{"compound": "Ti2MoGa2", "space_group": "P4/mbm", "system": "Zn substituting for Ga, 1 in 12", "method": "PET-MAD-S 1.6 (machine-learned potential)", "ΔE_sub [eV]": 1.01}
{"compound": "CaLaPt2Ni6B2", "space_group": "P6/mmm, no. 191", "system": "neutral antisite La on the Pt sublattice, supercell size: 36 atoms", "method": "AM05", "mean density of states in a window of roughly ±0.4 eV centred on EF [states/eV per atom]": 0.413}
{"compound": "YRhPtSi2", "space_group": "I-4m2, no. 119", "system": "neutral antisite Si on the Rh sublattice, 25-site supercell, all Δμ = 0 relative to the elemental phases", "method": "PET-MAD-S 1.6 (machine-learned potential)", "energy of formation [eV]": 2.14}
{"compound": "CoCu3(11-20) surface", "space_group": "P-6m2, no. 187", "system": "7.5 Å thick layer", "method": "r²SCAN", "workfunction [eV]": 4.42}
{"compound": "HfPdNiAl(11-20) surface", "space_group": "P-6m2, no. 187", "system": "10.4 Å thick layer", "method": "r²SCAN", "mean density of states in a window of roughly ±0.2 eV centred on EF [states/eV per atom]": 0.575}
{"compound": "HfTiAsP", "space_group": "P-6m2, no. 187", "method": "LDA", "mean density of states in a window of roughly ±0.4 eV centred on EF [states/eV per atom]": 0.352}
{"compound": "RhCo2Ni2Al5(101) surface", "space_group": "P4/mmm, no. 123", "system": "5.6 Å thick layer", "method": "GGA-PBEsol", "net magnetic moment μ [μ_B/atom]": 0.15}
{"compound": "Sc2Ag3", "space_group": "I4/mmm", "system": "Cu substituting for Ag (next to 9 Ag and 5 Sc), 1 in 15", "method": "HSE", "ΔE_sub [eV]": 0.14}